Calculated properties

When an O atom (bonded to 1 In, 1 Ga and 1 Zn; to 1 In, 1 Ga and 2 Zn without the defect; 1.64 Å from the defect) at interstitial H (charge +1; as a hydroxyl; nearest metals Ga at 2.5 Å, In at 2.7 Å, In at 2.7 Å, In at 2.8 Å and Zn at 3.1 Å) in amorphous InGaZnO4 of low density (5.53 g/cm³) is calculated with LAK on r²SCAN geometries (remark: such values missed their lab check; a learned potential made the glass; the sign means little, as η is near 1), the nuclear quadrupole coupling constant C_Q of ¹⁷O is 3.88 MHz.